Calculated properties

When a neutral lutetium-on-strontium antisite (site 1 of 3) in Sr3Lu4O9 [R3] (32-atom supercell, referenced to the pure elements) is calculated with DFT-PBEsol, the defect formation energy is 0.96 eV.
We ran DFT-PBEsol on the neutral sodium vacancy (next to 4 Bi, 1 Cs and 6 Na) in ordered Cs0.5Na2.5Bi [P3m1] (32-atom supercell, referenced to the pure elements) (remark: doubtful) and found that its defect formation energy is 1.20 eV.